Simulation summary

crystal, symmetry, case, functional, remark, result, experimental value
rock-salt BrRb, Fm-3m, -, HSE06@PBE, -, calculated smallest direct gap 5.380 eV, band gap = 7.2 eV (NaCl structure)
NRuW, P4/nmm, +1.2% uniaxial strain parallel to [100], PBEsol, -, "density of states within about 0.2 eV of the Fermi level 0.693 states/eV per atom; energy relative to the unstrained cell 2.563 meV/atom; uniaxial stress, positive in tension 5.927 GPa", -
alpha-GaPO4, P3121, -, SevenNet-0 (machine-learned potential), -, formation energy -2.16 eV/atom, formation enthalpy = -1413 kJ/mol (trigonal)
NiSi, Cmmm, cell parameters taken from TiSi, PBE, -, calculated band gap 0.00 eV, "unstrained NiSi (Pnma): band gap = 0 eV (metallic, no gap)"
In2GaAlP4, R3m, on the lattice of In2GaAlAs4, PBEsol, -, electron effective mass 0.04 m_e, -
ordered Ga0.5Al0.5N, R-3m, -1% isotropic strain within the (0001) plane, PBEsol, -, strain normal to the (0001) plane 0.266 %, -
Ga2S2Se, P-3m1, cell parameters taken from Al2S2Se, PBE+D3(BJ), without LO-TO splitting, highest zone-center phonon 337 cm-1, -
A15 GaV3, Pm-3n, +3.38% [110]/[001] shear strain, r2SCAN, -, density of states within about 0.2 eV of the Fermi level 1.637 states/eV per atom; energy relative to the unstrained cell 0.544 meV/atom; shear stress 0.550 GPa, -
CdIMgP, P3m1, -1% isotropic strain within the (0001) plane, LDA, -, lowest optical phonon at the zone centre (negative if imaginary) 30.51 cm⁻¹, -
ordered Sn0.5Ge0.5O2, Cmmm, -, PBE, -, longest distance from Ge to its first shell of neighbours 1.964 Å, -
CdP2Zn2, P-42m, -, WC, -, lowest optical phonon at the zone centre (negative if imaginary) -86.68 cm⁻¹, -
FeB-type TiSi, Pnma, +1% uniaxial strain along [010], PET-OMat-S (machine-learned potential), -, volume 15.0 Å³/atom, -